Simulation summary

compound	symmetry	method	reflectivity at 450 nm [%]	reflectivity at 550 nm [%]	reflectivity at 633 nm [%]	reflectivity at 650 nm [%]
Ba2Zn4Ga3Ge	P-4m2	r²SCAN	53	51	52	52